Calculated properties

Q: What does HSE12s give for the Cu2MgPdSc4 (11-20) surface [R-3m] (slab thickness = 7.0 Å)?
A: The density of states within about 0.2 eV of the Fermi level is 0.859 states/eV per atom.

Task: estimate the HISS result for YNi4Ga2Al [R-3m].
Answer: density of states within about 0.2 eV of the Fermi level 0.321 states/eV per atom

Q: What does mTASK give for the BaIn (001) surface [Cmcm] (slab thickness = 8.2 Å)?
A: The density of states within about 0.2 eV of the Fermi level is 0.466 states/eV per atom.

Q: What does r²SCAN give for a (0001) slab of cobalt titanate (CoTiO3) [R-3] (slab thickness = 4.6 Å)?
A: The density of states within about 0.2 eV of the Fermi level is 0.424 states/eV per atom, the spin polarisation near the Fermi level is -100 % and the largest spin moment on one atom is 2.533 μB.

Task: estimate the WC result for a (100) film of Pd4AgSn (about 8 Å thick (on the ordered crystal's own axes), with Au for the outermost Pd) (remark: doubtful).
Answer: density of states within about 0.2 eV of the Fermi level 0.345 states/eV per atom

Task: estimate the GGA-PBEsol result for the (111) surface of SrTl3 [Pm-3m] (11.3 Å film) (remark: doubtful: the cells may differ in a second way, such as a distortion that only some of them made, so their differences needn't come from the stated change).
Answer: density of states within about 0.2 eV of the Fermi level 0.787 states/eV per atom

Task: estimate the GGA-PBEsol result for the Al4IrNi2Rh (11-20) surface [R-3m] (slab thickness = 6.2 Å).
Answer: density of states within about 0.2 eV of the Fermi level 0.480 states/eV per atom

Task: estimate the GGA-PBEsol result for the Cu2Ni2Ru (11-20) surface [R-3m] (slab thickness = 7.7 Å).
Answer: density of states within about 0.2 eV of the Fermi level 1.212 states/eV per atom

Task: estimate the GGA-PBEsol result for the CuPt3 (11-20) surface [R-3m] (slab thickness = 4.1 Å).
Answer: density of states within about 0.2 eV of the Fermi level 2.048 states/eV per atom

Task: estimate the r2SCAN+SOC result for the BaInSr (110) surface [F-43m] (slab thickness = 8.6 Å).
Answer: density of states within about 0.2 eV of the Fermi level 1.525 states/eV per atom

Q: What does rMGGAC give for a 2D sheet of HfSe2TaTe2 [P2/m] (2L)?
A: The density of states within about 0.2 eV of the Fermi level is 0.429 states/eV per atom.

Task: estimate the GGA-PBEsol result for the GeSc6Te5 (010) surface [C2/m] (slab thickness = 18.3 Å).
Answer: density of states within about 0.2 eV of the Fermi level 0.670 states/eV per atom